1. Ga<sub>2</sub>Al<sub>4</sub>PAs<sub>5</sub> in No. 8: GFN1-xTB (tight binding) bulk modulus 65 GPa
2. Fe<sub>3</sub>TeO<sub>6</sub> in No. 146: SevenNet-l3i5 (machine-learned potential) bulk modulus 88 GPa